rev-vdW-DF2//r2SCAN+rVV10 predicts that C2H4 adsorbed on fluorinated anatase TiO2(101), with 5.2 terminal F and 5.2 bridging F per nm² (coverage 0.86 per nm², intact) (remark: not checked against measurements) has an energy of adsorption, negative when adsorption is favorable of -0.18 eV. r2SCAN ΔSCF on r2SCAN+rVV10 geometries gives a surface Ti atom (bonded to 5 N, and to C of the adsorbate; 0.1 Å above the adsorbate-free surface's top heavy atom; one of 2 alike) beside intact adsorbed C2H2 on clean (100) surface of TiN (coverage 0.86 per nm²) (remark: its lab check passed, but had no case like this) a Ti 2p3/2 relative binding energy (substrate line set to zero) of 0.29 eV, an initial-state contribution to the Ti 2p3/2 core-level shift relative to the substrate peak of 0.24 eV and a core-hole screening contribution to the Ti 2p3/2 BE shift relative to the substrate signal of 0.05 eV. optB88-vdW//rev-vdW-DF2 predicts that CHNH(ads) → HCN(ads) + H(ads) on Al/Cu-terminated η2-CuAl(001) in the b < c < a axis setting (remark: not checked against measurements) has a reaction energy with each species adsorbed separately of 0.58 eV. B2GP-PLYP-D3(BJ)//ωB97X-D3(BJ) predicts that the gas-phase dissociative ionization e⁻ + SbMe2(OSiMe3) → SbMe(OSiMe3) + CH3⁺ + 2 e⁻ (remark: not checked against measurements) has a thermodynamic energy threshold E_thr at 0 K of 12.24 eV. rev-vdW-DF2//r2SCAN+rVV10 gives the etch step F(g) → F (on the site's own Ge), with the surface's Ge-Si and Ge-F parted, and Si-F formed (the first reaction of F• near the Ge-Si back bond of (*Si)GeF3; once the site has reacted with 2 F2) on Si₀.₅Ge₀.₅(100)-(2×1) slab with every dimer atom bonded to a single F (at a site where one Ge atom starts bonded to F at 1.70, F at 1.75, F at 1.75, F at 2.28, Si at 2.37 Å, 1.22 nm² cell) (remark: not checked against measurements; one random arrangement of the alloy) a ΔE_rxn (separated reactants → product) of -3.90 eV. r2SCAN+rVV10 gives the etch step ClF3(g) → ClF2 (near the surface, with no covalent bond to it) + F (on 1 Se), where the ClF2 is held as an anion (ClF3 breaking its Cl-F bond) on monolayer MoSe2 (1.51 nm² cell) (remark: charges from the smooth valence density) a Bader charge of the reacting Se atom at the transition state of -0.38 e, a Bader charge of the reacting Cl atom at the transition state of 1.01 e and a Bader charge of the reacting F atom at the transition state of -0.40 e. r2SCAN+rVV10 predicts that the reaction O-H* + Zr(NMe2)4 → O-Zr(NMe2)3* + HNMe2 (first ligand exchange) on hydroxylated m-HfO₂(001) slab carrying 7.6 bridging OH groups per square nanometre (1.06 nm² cell) has a Zr–O interatomic distance for the new bond in the product structure of 2.14 Å. r2SCAN+rVV10 gives the etch step *WOF2 + *F → WOF3(g) (the W is an adatom, and takes F from the terrace) on W(110) at a terrace loading of 0.9 F/nm² (1.13 nm² cell) (remark: the saddle may be that of another motion) a zero-point correction to the activation barrier of -0.01 eV. r²SCAN gives an O atom (bonded to 3 In and 1 Zn; 2.68 Å from the defect) (the lower in shift of 2 such) at an O vacancy holding two H (charge 0; as two H on metals; the missing O was bonded to 4 In; nearest metals In at 1.9 Å, In at 2.1 Å, In at 2.4 Å, In at 2.6 Å and In at 3.4 Å) in amorphous indium-zinc oxide (2:1 In:Zn) (remark: not checked against measurements; a learned potential made the glass; with the core hole its sign may differ) an initial-state oxygen 1s core-electron binding energy minus its mean value in the film without defects of -0.48 eV and an O 1s binding energy shift without final-state effects, relative to the same atom in the absence of the defect of 0.13 eV. PBE0-D3(BJ)//ωB97X-D3(BJ) gives the homogeneous gas reaction in which RuH₂F₃ and SiH₄ swap ligands to yield RuH₃F₂ and SiH₃F (remark: not checked against measurements; a species has a lower, rearranged form; a species is a high-lying doublet, not what would really form) a molar reaction enthalpy Δ_rH at T = 298 K of -247.0 kJ/mol. PBEsol predicts that orthorhombic GaPtSc [Pnma] (remark: not checked against measurements) has a product of bulk resistivity and electron mean free path for current along a, with constant mean free path of 9.27 ×10⁻¹⁶ Ω m², a (ρ₀λ)_b, constant mean free path of 13.2 ×10⁻¹⁶ Ω m², a ρ₀λ product along c (constant mean free path approximation) of 23.0 ×10⁻¹⁶ Ω m² and a product of bulk resistivity and electron mean free path, averaged over current directions, with constant mean free path of 13.2 ×10⁻¹⁶ Ω m². PBEsol (partly with r2SCAN force constants) + T-matrix and Boltzmann transport predicts that Mn on Si's site in diamond cubic Si [Fd-3m] (charge +1, 2 unpaired electrons, no free-carrier scattering, 1e20 defects/cm³) (remark: the same calculation in r2SCAN missed its lab check on dopants that give free carriers; leaves out scattering by the defect's spin or reorientation; from a small supercell, whose images affect the defect strongly; sensitive to a small gap between the defect's levels) has a phonon thermal conductivity degradation (T = 300 K) of 50 % and an increase in thermal resistivity at 300 K of 7.6 m K/kW. binary-encounter-Bethe (BEB) theory on G0W0 levels//ωB97X-D3(BJ) gives gaseous Si(NEtMe)(OMe)3 (name: (ethylmethylamino)trimethoxysilane) (remark: not checked against measurements) an electron collisional ionisation rate coefficient in a Maxwellian plasma with kT_e = 2 eV of 5.6e-16 m³/s, an electron collisional ionisation rate coefficient in a Maxwellian plasma with kT_e = 3 eV of 4.7e-15 m³/s, an electron collisional ionisation rate coefficient in a Maxwellian plasma with kT_e = 5 eV of 3.3e-14 m³/s and an electron collisional ionisation rate coefficient in a Maxwellian plasma with kT_e = 10 eV of 1.8e-13 m³/s. r2SCAN ΔSCF on r2SCAN+rVV10 geometries gives a surface O atom (bonded to H and 2 Al, and to Al of the adsorbate; donating 2 H bonds to O; level with the adsorbate-free surface's top heavy atom; one of 2 alike) beside the adsorbed product of the step O-AlMe2* → O-Al(CH2)* + CH4 (earlier: AlMe3 monomer binds at O-H and loses Me as CH4) on hydroxylated α-Al2O3(0001), with 15.3 bridging OH per nm² (coverage 0.73 per nm²) (remark: its lab check passed, but had no case like this; the product may have lower forms) an O 1s core ionization energy (relative to the vacuum level of the surface with no adsorbate, calibrated using one experimental peak) of 536.07 eV, an O 1s relative binding energy (substrate line set to zero) of 1.83 eV, an initial-state contribution to the O 1s core-level shift relative to the substrate peak of 1.18 eV and a core-hole screening contribution to the O 1s BE shift relative to the substrate signal of 0.65 eV. r2SCAN on HSE06 geometries predicts that the B_N-C_N associate in h-boron nitride (at the measured lattice, charge 0, spin 1/2, about C1 symmetry, nucleus: N with 3 B at 1.47 to 1.48 Å, 2.76 Å from the atom with the most spin) (remark: in a test radical the isotropic part was over 25% off the all-electron value) has a ¹⁴N isotropic hyperfine coupling constant of 2.46 MHz and a ¹⁴N anisotropic hyperfine constant b (A∥ = a + 2b) of 1.17 MHz. HSE06 predicts that interstitial O near the interface of amorphous ZrO2 on amorphous Al2O3 (3.2 Å into the amorphous ZrO2 from interface 2, bonded to 2 O at charge +2, bonded to 3 Zr at charge -2, Fermi level at the VBM of amorphous ZrO2, against O2 molecules) (remark: one site in one model; not checked against measurements) has a ΔH_f (q = +1) of -0.40 eV, a ΔH_f (q = 0) of 0.84 eV and a ΔH_f (q = -2) of 4.43 eV. LAK ΔSCF on r2SCAN geometries gives a Zn atom (neighbours O at 1.85, 1.90 and 1.95 Å; nearest metal Zn at 2.87 Å; 2.6 Å from the defect) at an O vacancy (charge +2; the missing O was bonded to 2 Ga and 2 Zn; nearest metals Zn at 2.1 Å, Ga at 2.2 Å, Ga at 2.5 Å, Zn at 2.6 Å and Zn at 3.1 Å) in amorphous Ga-Zn oxide (Ga:Zn = 1:2) (remark: not checked against measurements; a learned potential made the glass; includes a lasting rearrangement of the glass; without the cell's charged background, about 0.2 eV higher per unit of positive charge) a Zn 2p core-level binding energy shift relative to the Zn average in the defect-free film of 0.65 eV. r²SCAN gives the 16 O atoms (those within 4 Å of the defect) at an O vacancy with one H 2.1 Å away (charge -1; as H on metal; the missing O was bonded to 3 Ga; the metals nearest to the vacant site are Ga at 1.5 Å, Ga at 1.6 Å, Ga at 2.1 Å, Ga at 3.2 Å and Zn at 3.3 Å) in amorphous Ga-Zn oxide (Ga:Zn = 5:1) (remark: not checked against measurements; a learned potential made the glass; metals trap two of the electrons; without the cell's charged background, about 0.2 eV higher per unit of positive charge) a mean O 1s binding energy shift in the initial-state approximation, relative to the same atoms without the defect of -0.21 eV. PBEsol gives the band of the bend of CH bonded to two C and Mg (mixed with the C-C stretch of CH bonded to two C and Mg; the highest in wavenumber of 4 such; 2 modes per cell) at the reacting site after the step O-SiMe3* + MgCp2 → O-Mg(C5H5)* + Si(C5H5)Me3 (earlier: SiMe3(NMe2) binds at O-H and loses NMe2 as HNMe2) on OH-terminated α-cristobalite SiO₂(101) with 4.9 single Si-OH groups per nm² (1.6 nm² cell) (remark: such values missed their lab check in r2SCAN+rVV10; the product may have lower forms) an intensity-weighted average harmonic wavenumber of 1038 cm-1. r2SCAN+rVV10 predicts that a surface C atom (bonded to 3 Si, and to C of the adsorbate; level with the adsorbate-free surface's top heavy atom) beside reacted acetylacetone (enol) (split into C5H7O2 (on C and Si) and H (on C)) on 4H-SiC (112̄0), clean (coverage 0.93 per nm²) (remark: other products may be lower) has a shortest C–Si bond length of 1.81 Å, a length of the longest carbon–silicon bond of 1.90 Å and a C–C(adsorbate) bond length of 1.53 Å. r²SCAN gives an O atom (bonded to 3 Ga; 3.68 Å from the defect) at an O vacancy with one H 3.9 Å away (charge -1; as H on metal; the missing O was bonded to 1 In, 2 Ga and 1 Zn; the metals nearest to the vacant site are Ga at 1.8 Å, In at 2.0 Å, In at 2.2 Å, Zn at 2.5 Å and In at 3.2 Å) in amorphous In-Ga-Zn oxide (In:Ga:Zn = 1:2:1) (remark: not checked against measurements; a learned potential made the glass; the structure isn't a minimum in HSE06; metals trap two of the electrons, and in HSE06 such forms are almost never as stable as charge +1; without the cell's charged background, about 0.2 eV higher per unit of positive charge; with the core hole its sign may differ) an initial-state oxygen 1s core-electron binding energy minus its mean value in the film without defects of -0.32 eV and an O 1s binding energy shift without final-state effects, relative to the same atom in the absence of the defect of -0.33 eV. BEEF-vdW on rev-vdW-DF2 geometries predicts that an ordered monolayer of the phosphonic acid C6H7O3P (R-PO(OH)2 → RPO3H* + H*, R = phenyl, H* on a surface anion) on clean β-Ga₂O₃ (010) surface (remark: not checked against measurements; the uncoated surface has a lower, rebuilt form; a small difference, which magnifies errors; at one density or more, protons moved, so the layer isn't quite the equation's product; at one density or more, includes a rearrangement of the surface) has a differential reaction energy per molecule from 1.46 to 2.91 molecules/nm² (negative = favorable) of -2.9 eV and a differential reaction energy per molecule from 2.91 to 4.37 molecules/nm² (negative = favorable) of -1.5 eV. TASK on r2SCAN geometries gives Si-substituted InSb (F-43m, 6.25% Si occupancy on the In site, 9.0×10²⁰ cm⁻³) (periodic array of neutral dopants, at the undoped r2SCAN+rVV10 lattice, no spin-orbit coupling) (remark: not checked against measurements; the sampled k-points may miss some valleys) a Fermi level position above the CBM (pristine host, same electron density, compensating jellium) of 1.116 eV. r²SCAN gives Mo diffusion along the coincidence interface of Ir(111) with O-terminated α-quartz SiO2(0001) (matched at 13:4 surface cells, rotated by 13.9°, SiO2 strained by -0.4% and -0.4%) (remark: this method missed its lab check; an idealized interface) a relative energy of substitutional Mo, referenced to the most stable Mo state there of 0.00 eV and a ΔE(Mo_Ir–V_Ir) vs. the lowest-energy Mo configuration there of 0.48 eV. optB88-vdW//rev-vdW-DF2 gives MoOBr(a) → MoO(a) + Br(a) on the Si-terminated (110) face of Mo₅Si₃ (remark: the same calculation in rev-vdW-DF2 missed its lab check; the barrier may be too low, as DFT didn't follow the whole path) an activation energy from the adsorbed reactant of 1.18 eV. HSE06//r2SCAN+rVV10 gives the reaction H2O(g) → O(surface) + H2(g) on O adsorbed on clean InP(110), coverage 12.2 nm⁻² (1.47 nm² cell) (remark: r2SCAN+rVV10 missed its lab check on metals; a rebuilt layer, which a real surface needn't reach) an integral reaction energy at this coverage, averaged from zero coverage of -0.33 eV. HSE06 predicts that a •In≡P2O dangling bond with an added F, near the HfO₂/InP(001) interface with In termination (1.0 Å into the InP from interface 2, the lower cation-terminated (001) face of InP against HfO2) (remark: one site in one model; the carrier is trapped on other atoms nearby; the site was built around H, so may be tight; a lower structure may be missing; not checked against measurements) has a binding energy E_b referenced to an isolated F atom, positive for a bound state, with the defect charge unchanged at 0 of 4.90 eV. r2SCAN with semicore states gives an O atom (bonded to 2 Ga and 1 Zn at 1.83 to 2.01 Å) in amorphous gallium-zinc oxide (1:1 Ga:Zn) (defect-free, quenched sample 7) (remark: such values missed their lab check; a learned potential made the glass) a ¹⁷O NMR quadrupolar coupling parameter C_Q of 4.96 MHz. ωB97M(2) with measured sublimation enthalpies and rev-vdW-DF2's formation energy of the solid predicts that the reaction of Ti(C₆H₆)₂(g) with 2 SiH₃CH₃(g) to give TiSi₂(s), C₆H₆(g), 4 C₂H₂(g) and 5 H₂(g) (remark: the same calculation in ωB97M-V missed its lab check) has a change in enthalpy on reaction, ΔH, at 298 K of 8.04 eV. r2SCAN ΔSCF on r2SCAN+rVV10 geometries predicts that a Co atom (in C12H9Co2O6; bonded to 5 C and Co; one of 2 alike) of reacted dicobalt hexacarbonyl tert-butylacetylene (split into C12H9Co2O6 (on N and Si) and H (on N)) on pristine β-Si₃N₄(0001) (coverage 0.67 per nm²) (remark: its lab check passed, but had no case like this; the surface is metastable, as it has a lower form; its calibration, in a metal, may not carry over; other products may be lower; less sure for a transition metal in a compound) has a Co 2p3/2 core ionization energy (relative to the vacuum level of the surface with no adsorbate, calibrated using one experimental peak) of 785.94 eV. r2SCAN ΔSCF on r2SCAN+rVV10 geometries predicts that a C atom (bonded to H, 2 C and Ru, and to Ni of the surface) of intact adsorbed Ru(EtCp)2 on pristine NiSi(010) in the Pnma setting with b as the smallest lattice parameter (coverage 0.44 per nm²) (remark: its lab check passed, but had no case like this; the thin slab distorts; the surface is metastable, as it has a lower form; partly dissociated, with a bond stretched by over 18%) has a binding energy of the C 1s photoemission line (zero at the Fermi level, calibrated using one measured line) of 284.60 eV. harmonic transition-state theory on r2SCAN+rVV10//rev-vdW-DF2 predicts that the reaction TaCp2* → Ta(cyclo[CCHCHCHCH])(Cp)* + H* on Si-terminated TaSi2(10-12) (remark: the same calculation in rev-vdW-DF2 missed its lab check on barriers; an adsorbate's ring lies on the surface, and has nearly left its metal; the surface itself rearranges) has a log10 of the site-normalized backward rate constant in s⁻¹ at unit coverages, 300 °C of -0.9.